Calculated properties

Calculations on Ta2WMoC4 (Amm2) (+3% biaxial strain in the (010) plane) with r²SCAN yield a DOS near EF (about ±0.2 eV) of 0.595 states/eV per atom and an average of the two in-plane principal stresses (tension taken as positive) of 19.77 GPa. Calculations on Ag₅InSn₂ (Pmm2) with LDA yield a DOS near EF (about ±0.2 eV) of 0.267 states/eV per atom.